Simulation summary

formula & symmetry & system & method & remark & change in the relaxed work of separation per Se atom (its segregation energy from the crystal to the new surface, negative if it embrittles) [eV] & relative change in the relaxed work of separation (from the pure crystal's) [%] \\
\hline
Cu & Fm$\bar{3}$m & (111) cleavage through a layer of substitutional Se on Cu sites, 1 Se per 4 primitive in-plane unit cells (planar density 4.52 × 10¹⁴ cm⁻²), electrically neutral cell, fracture plane between layers initially 2.06 Å apart & RPBE on rescaled r2SCAN geometries & the same calculation in r2SCAN missed its lab check & -1.52 & -46.8 \\